Computed values

* MgHfN₂ (No. 62): HSE12 theoretical min. direct gap 3.100 eV
* θ-Al₂O₃ (No. 12), +1% isotropic strain within the (001) plane: HSE06 hybrid DFT theoretical bandgap energy 6.44 eV [measured: unstrained Al2O3 (θ, C2/m): band gap 7.4 eV]
* ordered Sc₀.₅In₀.₂₅Al₀.₂₅N (No. 12): DFT (PBEsol) formation energy from the elements -1.26 eV/atom
* L10 PtPd (P4/mmm): HSE06 hybrid DFT DOS within ~0.4 eV of EF 0.911 states/eV per atom, maximum zone-centre vibrational frequency of the computational cell 209.3 1/cm
* YPt2Pd (P4/mmm): r2SCAN meta-GGA DOS within ~0.2 eV of EF 0.667 states/eV per atom, Fermi velocity averaged over the Fermi surface 4.092 10⁵ m/s, Drude plasma energy ħω_p averaged over directions 4.983 eV, intraband plasma frequency ωp (E ∥ ab) 5.198 eV, unscreened plasma frequency along c 4.522 eV, bulk resistivity × MFP, directional mean 11.76 10⁻¹⁶ Ω m²
* Sr2PbS4 (P21/m), on the lattice of Sr2GeS4: r2SCAN meta-GGA theoretical min. direct gap 1.272 eV
* Al₂NP (No. 156), at 4.5 GPa: HSE06 hybrid DFT mean atomic volume 14.4 Å3/atom
* YCuZnAl₂ (No. 107): r2SCAN meta-GGA room-temperature resistivity 9.5 μΩ·cm
* LaOH (No. 216): SevenNet-0 (machine-learned potential) mean atomic volume 15.1 Å3/atom
* VInF3 (Pm-3m), -2% biaxial strain in the (111) plane: PET-OMat-S (machine-learned potential) maximum zone-centre vibrational frequency of the computational cell 478.8 1/cm, strain energy per atom 3.344 meV/atom, mean biaxial stress (tension positive) -1.745 GPa
* NaLiSeO₄ (No. 82): HSE06+BSE binding energy of the lowest zero-momentum exciton 3.007 eV, lowest dipole-allowed exciton energy 4.857 eV, refractive index n at 589 nm with electron-hole interaction 1.621
* LaAgIn₂ (No. 160), constrained to the SrAgIn₂ lattice: DFT (PBEsol) resistivity–mean free path product in the basal plane 16.72 10⁻¹⁶ Ω m², ρλ figure of merit for c-axis transport 23.59 10⁻¹⁶ Ω m²